pristine (100) surface of TiN, 1-octanethiol adsorbed, A = 1.78 nm² per cell
functional: r2SCAN+rVV10
remark: not checked against measurements
molecular adsorption energy (negative if bound): -1.51 eV